Calculated properties

r2SCAN+U gives Sr₂Co₂O₅ in I4̄2m a magnetic moment of 0.00 μB/atom.
DFT (r2SCAN) gives CaTlSn₂ in P4/mmm a magnetic moment of 0.00 μB/atom.
r2SCAN+D4 predicts that BiHgO₂Br in C2/c has a magnetic moment of 0.00 μB/atom.
DFT (r2SCAN) predicts that NASICON-type SrZr₄(PO₄)₆ has a magnetic moment of 0.00 μB/atom.
r2SCANh predicts that BaBiO₂I in Cmcm has a magnetic moment of 0.00 μB/atom.
r2SCAN+rVV10 gives NaNbV₂O₈ in Pnma a magnetic moment of 0.00 μB/atom.
DFT (PBE) gives TlSrI₃ in R3c a magnetic moment of 0.00 μB/atom.
DFT (PBE) gives ReSCl in C2/m a magnetic moment of 0.00 μB/atom.
DFT (r2SCAN) predicts that Mn₂NiCu₂ in I4/mmm has a magnetic moment of 1.76 μB/atom.
DFT (r2SCAN) predicts that Ba2SrNb2O8 in P21 has a magnetic moment of 0.00 μB/atom.
DFT (r2SCAN) gives KPt₄P in P1̄ a magnetic moment of 0.00 μB/atom.
DFT (r2SCAN) gives CsNi₃In₅ in P6/mmm a magnetic moment of 0.00 μB/atom.
HSEsol gives Cs₂PbO₃ in Cmcm a magnetic moment of 0.00 μB/atom.
hybrid DFT (HSE06) gives CsTlCa₂F₆ in Fm3̄m a magnetic moment of 0.00 μB/atom.
DFT (r2SCAN) gives SrNi₂F₆ in I4̄2m a magnetic moment of 0.00 μB/atom.
DFT (r2SCAN) predicts that Li2ZnSiS4 in Pc has a magnetic moment of 0.00 μB/atom.
r2SCAN+U gives Ca3MnO4 in C2/m a magnetic moment of 0.00 μB/atom.
DFT (PBE) gives In₂HfF₆ in P3̄m1 a magnetic moment of 0.00 μB/atom.
r2SCAN+U predicts that MgNiO3 in R-3 has a magnetic moment of 0.00 μB/atom.
r2SCAN+U gives VICl₂ in P1̄ a magnetic moment of 0.00 μB/atom.
DFT (r2SCAN) gives KCoSi2O6 in C2/c a magnetic moment of 0.00 μB/atom.
r2SCAN+U gives FeVO₄·H₂O in P1̄ a magnetic moment of 0.00 μB/atom.
DFT (r2SCAN) gives Na₂BiAsO₆ in R3̄ a magnetic moment of 0.00 μB/atom.
DFT (PBE) predicts that Be₂SiO₄ in I4̄2d has a magnetic moment of 0.00 μB/atom.
r2SCAN+U predicts that AgWF₈ in P2₁/m has a magnetic moment of 0.00 μB/atom.
r2SCAN+rVV10 predicts that RbLa2CuS6 in C2/m has a magnetic moment of 0.00 μB/atom.
r2SCAN+rVV10 gives NiV₂Br₆ in R3̄ (remark: the magnetic order is undecided) a magnetic moment of 0.00 μB/atom.
r2SCAN+D3 predicts that H₇P₃O₅Cl₂ in P1 has a magnetic moment of 0.00 μB/atom.
DFT (r2SCAN) gives Cs₃Pb₂F₁₁ in I4/mmm a magnetic moment of 0.00 μB/atom.
r2SCAN+rVV10 predicts that NaTiVO₅ in Pmn2₁ has a magnetic moment of 0.00 μB/atom.
r2SCAN+rVV10 predicts that K₃ScBi₂ in Ibam has a magnetic moment of 0.00 μB/atom.
DFT (r2SCAN) predicts that Sr2CuO2(CO3) in P-421m has a magnetic moment of 0.00 μB/atom.